Compound & Symmetry & Functional & DOS at E_F [per eV per atom] \\
\hline
La2SnSe & Cmcm & r²SCAN+rVV10 & 0.59 \\
HfMoGe & Pnma & r2SCAN & 0.36 \\
orthorhombic intermetallic Th3Pt & Cmcm, #63 & r2SCAN & 1.05 \\
monoclinic intermetallic Co2Rh4Pt3 & C2/m, #12 & r2SCAN & 1.02 \\
In8Sb & I4/mmm & r2SCAN & 0.46 \\
tetragonal intermetallic MnPt5Ag2 & I4/mmm, #139 & r2SCAN & 0.60 \\
tetragonal intermetallic Mg2TiFeRh4 & P4/mmm, #123 & r2SCAN & 0.20 \\
cubic intermetallic ScAuZnIn & F-43m, #216 & r2SCAN & 0.28 \\
tetragonal lanthanum nickel indium silicide (La2Ni4InSi3) & P-4m2, #115 & r2SCAN & 0.67 \\
monoclinic intermetallic Y3Ag2Al4 & C2/m, #12 & r2SCAN & 0.49 \\
hexagonal intermetallic Sc3RuPt2Ga3 & P-62m, #189 & r2SCAN & 0.54 \\
L12 Pt3Sn & Pm-3m & r2SCAN & 0.30 \\
hexagonal zirconium aluminum carbide (Zr3Al3C5) & P63/mmc, #194 & r2SCAN & 0.083 \\
monoclinic intermetallic Ti4Fe2Ga5 & P2/m, #10 & r2SCAN & 0.46 \\
orthorhombic barium tritelluride & Pmm2, #25 & r²SCAN+rVV10 & 0.18 \\
monoclinic intermetallic Fe5Rh & C2/m, #12 & r2SCAN & 0.44 \\